We ran DFT (PBEsol) on trigonal Hf2N2Te (space group P-3m1, trigonal) and found that its frequency of the lowest Γ-point optical mode (negative values denote imaginary frequencies) is 95.97 cm⁻¹.
When Mg2HfZrO6 (space group Fm-3m) is calculated with MACE-MPA-0 (machine-learned potential), the frequency of the lowest Γ-point optical mode (negative values denote imaginary frequencies) is -310.1 cm⁻¹.
When monoclinic NbTiGe2Si2 (space group C2, monoclinic) is calculated with MACE-MPA-0 (machine-learned potential), the frequency of the lowest Γ-point optical mode (negative values denote imaginary frequencies) is 132.1 cm⁻¹.
When orthorhombic LaF3 (space group Pnma, orthorhombic) (uniaxially strained by +1% along [100], zero transverse strain) is calculated with PET-OMat-S (machine-learned potential), the frequency of the lowest Γ-point optical mode (negative values denote imaginary frequencies) is 73.98 cm⁻¹.
We ran DFT (PBEsol) on tetragonal ordered MgSe0.4Te0.6 (space group I-4m2, tetragonal) and found that its frequency of the lowest Γ-point optical mode (negative values denote imaginary frequencies) is 38.55 cm⁻¹.
When Al2PSb (space group R3m) (at 2 GPa) is calculated with MACE-MPA-0 (machine-learned potential), the frequency of the lowest Γ-point optical mode (negative values denote imaginary frequencies) is 75.46 cm⁻¹.
When tetragonal SbSe3 (space group P4/mmm, tetragonal) (strained +5.4% in shear between [001] and [100]) is calculated with DFT (PBEsol), the frequency of the lowest Γ-point optical mode (negative values denote imaginary frequencies) is 39.06 cm⁻¹.
We ran PBE+D3(BJ) on cubic Cu2O (space group Pn-3m, cubic) and found that its frequency of the lowest Γ-point optical mode (negative values denote imaginary frequencies) is 63.01 cm⁻¹.